Calculated properties

Q: What does r2SCAN meta-GGA give for Pd5AuIn4 (space group P4/mmm) (+3% biaxial (100) strain at constant perpendicular cell length)?
A: The near-Fermi-level density of states (DOS, window half-width ≈ 0.2 eV) is 0.350 states/eV per atom, the strain energy E_s is 25.00 meV atom⁻¹ and the average in-plane stress (σ_xx + σ_yy)/2 (tensile > 0) is 7.245 GPa.

Task: estimate the DFT (PBEsol) result for Hf2CrZn (space group P4/mmm).
Answer: near-Fermi-level density of states (DOS, window half-width ≈ 0.2 eV) 0.991 states/eV per atom, average Fermi velocity 3.046 10⁵ m/s, Hill-averaged shear modulus G_H 50.04 GPa, E_Hill 133.6 GPa, elastic stiffness constant C11 213.9 GPa and elastic stiffness constant C12 104.4 GPa

Task: estimate the OFR2 result for FePdS2 (space group P-6m2) (-2% uniaxial strain along [0001]).
Answer: near-Fermi-level density of states (DOS, window half-width ≈ 0.2 eV) 0.779 states/eV per atom, average Fermi velocity 2.610 10⁵ m/s, spin polarization around the Fermi energy -24.88 % and maximum site-projected spin moment 0.963 Bohr magnetons

Q: What does DFT-LDA give for La4ScSbSe2 (space group P2/m) (same cell size and shape as La4BiSbSe2)?
A: The near-Fermi-level density of states (DOS, window half-width ≈ 0.2 eV) is 1.212 states/eV per atom.

Q: What does DFT (PBEsol) give for Ta3Co5 (space group Cmmm)?
A: The near-Fermi-level density of states (DOS, window half-width ≈ 0.2 eV) is 0.930 states/eV per atom.

Task: estimate the GFN1-xTB (tight binding) result for NiTi2S4 (space group C2/m) (at 2 GPa) (remark: doubtful: it relaxed to a cell whose proportions differ from the given one's by over 8%).
Answer: near-Fermi-level density of states (DOS, window half-width ≈ 0.2 eV) 2.407 states/eV per atom

Task: estimate the DFT-LDA result for Mo2Ru7Co (space group P3m1).
Answer: near-Fermi-level density of states (DOS, window half-width ≈ 0.2 eV) 0.974 states/eV per atom, spin polarization around the Fermi energy -1.59 % and maximum site-projected spin moment 0.394 Bohr magnetons

Task: estimate the HSE12s result for Ba6InBiSb (space group P-6).
Answer: near-Fermi-level density of states (DOS, window half-width ≈ 0.2 eV) 0.791 states/eV per atom

Task: estimate the DFT (PBEsol) result for ZrPt2Ni (space group I4/mmm).
Answer: near-Fermi-level density of states (DOS, window half-width ≈ 0.2 eV) 0.533 states/eV per atom, average Fermi velocity 3.596 10⁵ m/s, Hill-averaged shear modulus G_H 95.25 GPa, E_Hill 250.9 GPa, elastic stiffness constant C11 303.5 GPa and elastic stiffness constant C12 195.2 GPa

Q: What does HSE06 hybrid DFT give for dihafnium silicide (Hf2Si) (space group I4/mcm) (ε_[100] = -1.5%, uniaxial)?
A: The near-Fermi-level density of states (DOS, window half-width ≈ 0.2 eV) is 0.267 states/eV per atom.

Task: estimate the MS2 result for LaNiSb2 (space group P4/nmm).
Answer: near-Fermi-level density of states (DOS, window half-width ≈ 0.2 eV) 0.590 states/eV per atom

Task: estimate the DFT (PBEsol) result for La3GeN (space group Pm-3m).
Answer: near-Fermi-level density of states (DOS, window half-width ≈ 0.2 eV) 0.620 states/eV per atom

Q: What does HSE06 hybrid DFT give for BaIr (space group Cmcm)?
A: The near-Fermi-level density of states (DOS, window half-width ≈ 0.2 eV) is 0.366 states/eV per atom.

Q: What does r2SCAN meta-GGA give for ordered LaP0.2Sb0.8 (space group I4/mmm)?
A: The near-Fermi-level density of states (DOS, window half-width ≈ 0.2 eV) is 0.071 states/eV per atom.

Task: estimate the DFT (PBEsol) result for U3Si (space group I4/mcm) (+3.6% biaxial strain in the (100) plane, other dimensions held).
Answer: near-Fermi-level density of states (DOS, window half-width ≈ 0.2 eV) 2.413 states/eV per atom, strain energy E_s 53.17 meV atom⁻¹ and average in-plane stress (σ_xx + σ_yy)/2 (tensile > 0) 11.59 GPa

Q: What does SCAN give for CuSbF6 (space group Fm-3m)?
A: The near-Fermi-level density of states (DOS, window half-width ≈ 0.2 eV) is 0.286 states/eV per atom and the maximum site-projected spin moment is 0.144 Bohr magnetons.

Task: estimate the HSE06 hybrid DFT result for Nb8Mo (space group I4/mmm).
Answer: near-Fermi-level density of states (DOS, window half-width ≈ 0.2 eV) 1.025 states/eV per atom, elastic stiffness constant C11 280.4 GPa, elastic stiffness constant C12 142.2 GPa, elastic stiffness constant C13 146.8 GPa, elastic stiffness constant C33 281.8 GPa and elastic stiffness constant C44 -4.27 GPa

Q: What does vdW-DF2 give for LaV2Si2C (space group P4/mmm) (same cell size and shape as LaW2Si2C)?
A: The near-Fermi-level density of states (DOS, window half-width ≈ 0.2 eV) is 0.855 states/eV per atom.

Q: What does DFT (PBEsol) give for NbAgGe2 (space group P4/nmm)?
A: The near-Fermi-level density of states (DOS, window half-width ≈ 0.2 eV) is 0.334 states/eV per atom, the Hill-averaged shear modulus G_H is 65.23 GPa, the E_Hill is 170.0 GPa, the elastic stiffness constant C11 is 222.7 GPa, the elastic stiffness constant C12 is 147.0 GPa and the elastic stiffness constant C13 is 89.72 GPa.

Task: estimate the vdW-DF-cx result for CuZnAs (space group P63mc).
Answer: near-Fermi-level density of states (DOS, window half-width ≈ 0.2 eV) 0.094 states/eV per atom

Q: What does DFT (PBEsol) give for Ti2FeIr2CuGa2 (space group P-4m2) (-1.5% biaxial (001) strain at constant perpendicular cell length)?
A: The near-Fermi-level density of states (DOS, window half-width ≈ 0.2 eV) is 0.524 states/eV per atom, the spin polarization around the Fermi energy is 23.96 %, the maximum site-projected spin moment is 0.519 Bohr magnetons and the average in-plane stress (σ_xx + σ_yy)/2 (tensile > 0) is -5.893 GPa.

Q: What does HSE12s give for Hf2Nb2WC5 (space group R3m)?
A: The near-Fermi-level density of states (DOS, window half-width ≈ 0.2 eV) is 0.208 states/eV per atom.

Task: estimate the r2SCAN+D3(BJ) result for AuGaSeTe (space group R3m).
Answer: near-Fermi-level density of states (DOS, window half-width ≈ 0.2 eV) 0.621 states/eV per atom

Task: estimate the HSE06 hybrid DFT result for Mn6NiBi2 (space group P-62m) (-2% biaxial strain in the (10-10) plane).
Answer: near-Fermi-level density of states (DOS, window half-width ≈ 0.2 eV) 0.182 states/eV per atom, maximum site-projected spin moment 4.487 Bohr magnetons, strain energy E_s 3.716 meV atom⁻¹ and average in-plane stress (σ_xx + σ_yy)/2 (tensile > 0) -1.496 GPa